DFT results

| formula | symmetry | method | remark | result |
|---|---|---|---|---|
| ZnInGaO4 | P2/m | DFT-HSE06 | - | formation energy from the elements -1.74 eV per atom |
| hexagonal Ca5Sb3 | P6_3/mcm, hexagonal | r²SCAN+rVV10 | - | K0 41 GPa |
| orthorhombic disodium metasilicate | Cmc2_1, orthorhombic | r²SCAN+rVV10 | - | magnetic moment per atom 0.00 Bohr magnetons per atom |
| orthorhombic InGaSnO5 | Pnma, orthorhombic | DFT-HSE06 | - | computed band-gap energy 3.36 eV |
| KLu2CuS4 | Cmcm | DFT-r2SCAN | - | ion-clamped dielectric constant (r²SCAN) 5.88 |
| Ni2TiO4 | Fd-3m | DFT-r2SCAN | the magnetic order is undecided | magnetic moment per atom 0.57 Bohr magnetons per atom |
| orthorhombic SrCaSn | Pnma, orthorhombic | DFT-HSE06 | - | computed minimum direct band gap 0.67 eV; computed band gap including spin-orbit coupling 0.63 eV; density 3.87 g/cm3; energy relative to competing phases -35 meV/atom |
| orthorhombic Y2ReC2(011) | Pnma, orthorhombic | r²SCAN+rVV10 | - | surface energy σ 2.00 J/m² |